{"compound": "tetragonal copper dialuminide", "space_group": "I4/mcm, tetragonal", "system": "Zn randomly substituted for Al, 24.8 per 100 lattice sites, or 37% of the Al sites", "method": "GGA-PBEsol", "typical Zn–Zn nearest-neighbor distance [Å]": 2.75, "typical shortest Zn–Cu distance for each Zn atom [Å]": 2.55, "typical shortest Zn–Al distance for each Zn atom [Å]": 2.69, "typical Cu–Cu nearest-neighbor distance [Å]": 2.35, "typical shortest Cu–Al distance for each Cu atom [Å]": 2.53, "typical Al–Al nearest-neighbor distance [Å]": 2.72}
{"compound": "cubic nickel monoaluminide", "space_group": "Pm-3m, cubic", "system": "Zn randomly substituted for Al, 6.1 per 100 lattice sites, or 12% of the Al sites", "method": "GGA-PBEsol", "typical Zn–Zn nearest-neighbor distance [Å]": 3.64, "typical shortest Zn–Al distance for each Zn atom [Å]": 2.84, "typical shortest Zn–Ni distance for each Zn atom [Å]": 2.48, "typical Al–Al nearest-neighbor distance [Å]": 2.85, "typical shortest Al–Ni distance for each Al atom [Å]": 2.46, "typical Ni–Ni nearest-neighbor distance [Å]": 2.83}